Calculated properties

PET-OMAD-S (machine-learned potential) predicts that tungsten trisulfide (WS3) (P6/mmm) has a Hill shear modulus of 38.18 GPa, a Hill Young's modulus E_H of 98.11 GPa, a second-order elastic constant C11 of 151.4 GPa, a second-order elastic constant C12 of 37.54 GPa, a second-order elastic constant C13 of 25.33 GPa and a second-order elastic constant C33 of 209.4 GPa.
PET-OMat-S (machine-learned potential) predicts that Ga5AlNAs5 (Pm) has a Hill shear modulus of 41.76 GPa, a Hill Young's modulus E_H of 104.1 GPa, a ν_VRH of 0.247, an estimated Vickers hardness (empirical correlation) of 6.305 GPa, a longitudinal sound velocity v_l (polycrystalline) of 4.984 km s⁻¹ and a transverse sound velocity v_t of the polycrystalline aggregate of 2.889 km s⁻¹.